Simulation summary

underdense amorphous InGaZnO4 of density 4.75 g/cm³, O atom (bonded to 1 In, 1 Ga and 1 Zn; 3.70 Å from the defect) at interstitial H (charge +1; as a hydroxyl; nearest metals Ga at 2.2 Å, Zn at 2.3 Å, Zn at 2.4 Å, In at 3.1 Å and Ga at 3.1 Å) by LAK on r2SCAN geometries (remark: such values missed their lab check; a learned potential made the glass; includes a lasting rearrangement of the glass) -> ¹⁷O C_Q 5.07 MHz